PBEsol predicts that a (100)-oriented TiSi2-type titanium digermanide surface (6.3 Å thick) has a WF of 4.08 eV.
LDA predicts that an atomically thin sheet of Zr3S4Se2 (C2/m) (number of layers: 1) has an ionisation energy of 6.08 eV.
PBE gives the (0001) surface of beta-Sn3N4 (P63/m) (6.9 Å film) (remark: doubtful: it includes the strain energy of another functional's geometry) a surface energy of 1.31 J/m^2.
PBEsol predicts that a thin film exposing the (100) face of hafnium monosilicide (about 10 Å thick, with zirconium in place of the outermost hafnium) has an average DOS within approximately ±0.2 eV of the Fermi level of 0.561 states/eV per atom.